DFT results

When polar orthorhombic (Pca21) Hf0.5Zr0.5O2 with Al on 6.25% of the cation sites, compensating vacancies on 1.56% of the O sites and uncompensated vacancies on 1.56% of the O sites (stress-free, one quasi-random Hf15Zr15Al2O62 cell, lowest unconstrained path found for polarization reversal in 32 formula units) is calculated with HSE06 on r²SCAN+rVV10 geometries (remark: the saddle is unconfirmed), the calculated band-gap energy (at the transition state) is 2.42 eV.
We ran HSE06 on r²SCAN+rVV10 geometries on rock salt ZnO with Sc on 4.17% of the cation sites and compensating vacancies on 2.08% of the cation sites (stress-free, one quasi-random Zn45Sc2O48 cell) (remark: this method missed its lab check) and found that its calculated band-gap energy (counting any defect levels) is 2.85 eV.
We ran HSE06 on r²SCAN+rVV10 geometries on rs-Ga₀.₇₅Sc₀.₂₅N with 16.7 cation% Al (stress-free, one quasi-random Ga28Sc12Al8N48 cell) (remark: this method missed its lab check) and found that its calculated band-gap energy (counting any defect levels) is 3.07 eV.
We ran HSE06 on r²SCAN+rVV10 geometries on ZrO₂:La,Ga (antipolar Pbca, La = 6.25% of cations, Ga = 6.25% of cations, compensating V_O = 3.12% of O sites) (stress-free, one quasi-random Zr28La2Ga2O62 cell) (remark: not checked against measurements) and found that its calculated band-gap energy (counting any defect levels) is 5.19 eV.
When the tetragonal P42/nmc phase of ZrO₂ with 12.5% Ge on cation sites, the dopants filling neighbouring cation planes one after another, planes normal to the polar phase's b axis (stress-free, Zr28Ge4O64 cell) is calculated with GGA-PBEsol (remark: not checked against measurements), the calculated band-gap energy (counting any defect levels) is 3.90 eV.
When wurtzite Al₀.₇₅Sc₀.₂₅N with C and O substituting for 4.17% and 4.17% of the anions, respectively (stress-free, one quasi-random Al36Sc12C2N44O2 cell) is calculated with r²SCAN (remark: the same calculation in HSE06 missed its lab check), the calculated band-gap energy (counting any defect levels) is 2.95 eV.
We ran HSE06 on r²SCAN+rVV10 geometries on the 180° ferroelectric domain wall parallel to (100) in the polar orthorhombic (Pca2_1) phase of ZrO₂ (with the tetragonal pattern reversed and the polar layers in register, at -1% biaxial strain across the polar axis) (remark: not checked against measurements) and found that its calculated band-gap energy (of a single domain, on the supercell's k-mesh) is 5.52 eV, its calculated band-gap energy (with the walls, on the supercell's k-mesh) is 5.31 eV, its valence band maximum relative to that of a single domain is 0.10 eV and its CBO relative to a single domain is -0.10 eV.
We ran DD-PBE0 on r²SCAN+rVV10 geometries on a rutile TiO₂ supercell (8 formula units) containing 1 interstitial Li plus 1 Sc substituting for Ti (lowest arrangement found, stress-free, space group P1) (remark: not checked against measurements) and found that its calculated band-gap energy is 3.49 eV.
We ran LDA on monoclinic (P21/c) ZrO2 with Pb on 6.25% of the cation sites and compensating vacancies on 3.12% of the O sites (stress-free, one quasi-random Zr30Pb2O62 cell) (remark: not checked against measurements) and found that its calculated band-gap energy (counting any defect levels) is 2.79 eV.
We ran HSE06 on r²SCAN+rVV10 geometries on polar orthorhombic (Pca21) Hf₀.₅Zr₀.₅O₂ with La on 6.25% of the cation sites and compensating vacancies on 1.56% of the O sites ((001) film at -2% biaxial strain, one quasi-random Hf15Zr15La2O63 cell, lowest unconstrained path found for polarization reversal in 32 formula units) and found that its calculated band-gap energy (at the transition state) is 5.30 eV.
When antipolar orthorhombic (Pbca) Hf₀.₅Zr₀.₅O₂ doped with 6.25 cat.% Si (clamped to the polar phase's (001) plane at -2% biaxial strain, in its own lowest orientation, one quasi-random Hf15Zr15Si2O64 cell) is calculated with LDA (remark: not checked against measurements), the calculated band-gap energy (counting any defect levels) is 3.62 eV.
We ran HSE06 on r²SCAN+rVV10 geometries on a 5-layer stack of WS2 in AbA BcB CaC AbA CaC stacking (sites lettered from the bottom, anions in capitals) (remark: not checked against measurements) and found that its calculated band-gap energy is 1.62 eV.